Calculated properties

| Formula | Space group | System | Functional | Calculated smallest direct gap [eV] | expt. |
|---|---|---|---|---|---|
| Cs2OsO2Cl4 | C2/m | - | r2SCANh | 2.985 | - |
| Rb2TeO2F4 | I4/m | - | HSE12 | 5.853 | - |
| Sr3Ti2SnO9 | P-3m1 | - | HSE06 hybrid DFT | 4.311 | - |
| La2SeF2Cl2 | R-3m | +1.2% uniaxial strain along [1-100] | r2SCAN+D3(BJ) | 3.047 | - |
| BaSr3O4 | Pm-3m | - | N12-SX | 4.015 | - |
| RhBiSe | P213 | constrained to the RhSbSe lattice | DFT-LDA | 0.706 | - |
| TiSi2C3 | I-4m2 | - | r2SCAN0 | 2.588 | - |
| ordered AlP0.8Sb0.2 | Imm2 | constrained to the Ga5P4Sb lattice | DFT-LDA | 0.425 | - |
| CdSe | P42/mnm | - | HSE12 | 1.967 | CdSe (α, P63mc): band gap 1.74 eV (298 K) |
| GeC | R3m | - | r2SCAN meta-GGA | 3.606 | - |
| BiYF6 | Fm-3m | - | DFT-LDA | 5.249 | - |
| Ge2Bi2STe4 | R3m | - | r2SCAN meta-GGA | 1.024 | - |